amorphous Al2O3 with 7.2 OH per nm², reaction O-H* + MoCl5 → O-MoCl4* + HCl at a full inhibitor layer of butanoic acid (bound by nPrCOOH + OH* → C4H7O2* + H2O; 4.5 per nm²), less one molecule per cell,, 1.11 nm² cell / r2SCAN+rVV10 (remark: not checked against measurements; a surface atom is drawn up, over an unknown barrier; one patch of a glass that a learned potential made; the reference layer relaxed to a lower form; the separated products may be too high; the slab has a lower form) / reaction energy to the fully separated products, referenced to the separated reactants: -0.09 eV
Ag5Pb2O6 (space group P-31m), r2SCAN structure / LAK / G/A (ballistic) across (0001): 0.123 ×10¹⁵ S/m² / G/A (ballistic) across (10-10): 0.170 ×10¹⁵ S/m² / G/A (ballistic) across (11-20): 0.169 ×10¹⁵ S/m² / G/A (ballistic) across (10-11): 0.145 ×10¹⁵ S/m²
the reaction SiF* + H* → HF* + Si* on Ni/Si-terminated NiSi(010) (axes b < a < c) / RPBE//rev-vdW-DF2 / activation barrier with respect to the separately adsorbed reactants: 2.25 eV
H-transfer step from adsorbed NHNH to the Ir(111) surface, NHNH* → NHN* + H* / harmonic transition-state theory on optB88-vdW//rev-vdW-DF2 (remark: the same calculation in rev-vdW-DF2 missed its lab check on barriers) / lg(k_fwd/s⁻¹) at 200 °C: 5.3 / lg(k_fwd/s⁻¹) at 300 °C: 6.7 / lg(k_fwd/s⁻¹) at 400 °C: 7.6 / log10 of the reverse rate constant in s⁻¹ at 300 °C, per site at unit coverages: 4.5 / base-10 logarithm of the reactive sticking coefficient at 300 °C: 0.0
near-interface oxygen vacancy in a-HfO2/a-InGa3Zn2O8, 1.0 Å into the amorphous HfO2 from interface 1, total charge 0, reaction: the O vacancy + H2 → 2 H on its cations / r2SCAN + transition-state theory with a kT/h prefactor (remark: one path at one site in one model; the H2 is bound to the site; not checked against measurements) / log10(k_reverse [s⁻¹]) at 125 °C, incl. ZPE: -6.4 / log10(k_reverse [s⁻¹]) at 400 °C, incl. ZPE: 1.7
gas-phase dissociative ionization e⁻ + Et2S2 → CH3CH2SS⁺ + C2H5 + 2 e⁻, parent molecule: diethyl disulfide / r2SCAN-D4//ωB97X-D3(BJ) (remark: not checked against measurements) / thermodynamic energy threshold E_thr at 0 K: 10.64 eV
gaseous MoO(OEt), name: ethoxooxomolybdenum / r2SCAN-D4//ωB97X-D3(BJ) (remark: the doublet is spin-contaminated, so the true gap may differ much) / electronic spin-state splitting E_doublet − E_quartet: 0.51 eV
Ge2 Lu1 (space group Cmcm, No. 63) / r2SCAN (remark: not checked against measurements) / SF, summed over both spins: 23.6 Å⁻² / average Fermi velocity: 8.85 ×10⁵ m/s / N(EF): 0.377 states/(eV atom)
gas-phase reaction MoO2Br2 + cyclo[NHSiH2NHSiH2] → MoO(cyclo[NSiH2NHSiH2])(OH)Br2, second reactant: a molecular model of a silazane ring of two Si; surface modeled: silicon nitride / PW6B95-D3(BJ)//ωB97X-D3(BJ) (remark: not checked against measurements; a structure keeps a stray imaginary mode) / activation enthalpy ΔH‡ at 298 K for the singlet pathway from isolated reactants: 91.5 kJ mol⁻¹
amorphous In-Ga-Zn-O (In:Ga:Zn = 4:2:3), Zn atom (bonded to 4 O at 1.87 to 2.35 Å), pristine, quenched model 6 / LAK on r2SCAN geometries (remark: such values missed their lab check; a learned potential made the glass; the sign means little, as η is near 1) / ⁶⁷Zn quadrupole coupling constant (C_Q): -33.7 MHz
HfF4(100) with one added HfF4 unit, reaction HfBr2* + F* + HBr(g) → HfBr3* + HF(g) at the added Hf atom (originally bonded to 6 F), 1.52 nm² cell / HSE06-D3(BJ)//r2SCAN+rVV10 (remark: not checked against measurements) / reaction energy of the ligand uptake step: 0.15 eV
MoO2F2 + SiH3N(CH3)2 → MoO2(N(CH3)2)F + SiH3F (ligand exchange, gas phase) / CCSD(T)//ωB97X-D3(BJ) (remark: not checked against measurements) / ΔH of reaction at 298 K: -74.5 kJ mol⁻¹
Si(110):H (one H per top Si atom) after 0.8 nm⁻² of the H is displaced by Cl, reaction H(surface) + 1/2 Cl2(g) → Cl(surface) + 1/2 H2(g), surface unit cell of 1.25 nm² / rev-vdW-DF2//r2SCAN+rVV10 (remark: r2SCAN+rVV10 missed its lab check on metals) / avg. reaction energy, zero to current coverage: -1.70 eV
dissociation of adsorbed SiH2OH into adsorbed SiH2 and OH on the Si-terminated (112) surface of tetragonal MoSi2 / optB88-vdW//rev-vdW-DF2 (remark: not checked against measurements) / ΔE of reaction with adsorbates at infinite separation: -0.36 eV
amorphous InGaO_x (In/Ga = 1/1), O atom (bonded to 4 In; 2.85 Å from the defect) at an O vacancy (charge 0; the missing O was bonded to 1 In and 2 Ga; nearest metals Ga at 1.6 Å, In at 1.6 Å, Ga at 2.7 Å, Ga at 3.0 Å and In at 3.2 Å) / HSE06 on r2SCAN geometries (remark: such values missed their lab check; a learned potential made the glass) / ¹⁷O C_Q: 1.79 MHz
a-InGaZnO4 (cooling rate 3 K/ps), Zn atom (bonded to 4 O; 3.58 Å from the defect) at interstitial H (charge -1; as H on metal; nearest metals Zn at 1.8 Å, In at 2.0 Å, Zn at 2.1 Å, Ga at 3.1 Å and Ga at 3.4 Å) / r2SCAN (remark: such values missed their lab check; a learned potential made the glass; usually not the lowest form at this charge; includes a lasting rearrangement of the glass) / ⁶⁷Zn quadrupole coupling constant (C_Q): -22.2 MHz / electric field gradient asymmetry parameter: 0.17
aqueous equilibrium [Sb(OH)4]⁻ + C2H2O4 ⇌ [Sb(C2O4)(OH)2]⁻ + 2 H2O, ligand, in any protonation state: oxalate / ωB97M-V/SMD//B3LYP-D4 with no outer waters (remark: not checked against measurements, and ωB97M-V/SMD's mean absolute error on binding constants is 8.1 log units) / log K value for the reaction at 25 °C: 19.6 / standard reaction free energy ΔG° at 25 °C: -111.8 kJ mol⁻¹
the reactant complex of the gas-phase protolysis NbCl5 + N2H4 → Nb(NH2NH)Cl4 + HCl, singlet / PW6B95-D3(BJ)//ωB97X-D3(BJ) (remark: not checked against measurements) / relative enthalpy at 298 K (vs. separated reactants): -113.6 kJ mol⁻¹
gas-phase dissociation InMeCl2⁺ → InMeCl + Cl⁺ / ωB97M-V//ωB97X-D3(BJ) (remark: not checked against measurements) / reaction energy for dissociation at 0 K: 7.07 eV
the reaction CH3C(C)CHC(C)CH* → CH3C(C)CHC(C)C* + H* on Ru(0001) / optB88-vdW//rev-vdW-DF2 (remark: the same calculation in rev-vdW-DF2 missed its lab check) / ETS − EIS, with the adsorbed reactant as initial state: 0.64 eV
Al2 Cu1 (space group I4/mcm, No. 140), sulfur at the copper position (SCu) / r2SCAN (remark: not checked against measurements) / E_f − E_f,min for S sites, Cu-rich limit bounded by zero native defect formation energy: 1.67 eV / E_f − E_f,min for S sites, Al-rich limit bounded by zero native defect formation energy: 0.51 eV / formation energy relative to the most stable S site, at the midpoint of the chemical potential range: 1.00 eV
an O vacancy near the interface of orthorhombic Hf0.5Zr0.5O2(100) on amorphous SiO2, 3.3 Å into the amorphous SiO2 from interface 2, at a site bonded to 2 Si / HSE06 (remark: one site in one model) / total spin magnetization in charge state 0: 0.00 Bohr magnetons / nearest Si–Si spacing across the vacancy for q = 0: 2.42 angstrom
amorphous In-Ga-Zn-O (In:Ga:Zn = 2:2:1), O atom (bonded to 2 In, 1 Ga and 1 Zn; 2.36 Å from the defect) at interstitial H (charge +1; as a hydroxyl; nearest metals Zn at 2.3 Å, In at 2.5 Å, Zn at 2.6 Å, In at 2.6 Å and In at 2.8 Å) / r2SCAN (remark: such values missed their lab check; a learned potential made the glass) / ¹⁷O C_Q: 1.42 MHz / electric field gradient asymmetry parameter: 0.49
gas-phase dissociative electron attachment e⁻ + i-C3F7CN → CF3CF(CF2)CN + F⁻, parent molecule: heptafluoroisobutyronitrile / ωB97M-V//ωB97X-D3(BJ) (remark: not checked against measurements) / thermodynamic energy threshold E_thr at 0 K: 1.98 eV